Calculations on the tetragonal diiron arsenide (100) surface (5.5 Å thick) with DFT-LDA yield a magnetic moment of 1.56 μB/atom.

Calculations on the FePd (11-20) surface in R-3m (6.8 Å thick) with DFT (PBE) yield a magnetic moment of 1.70 μB/atom.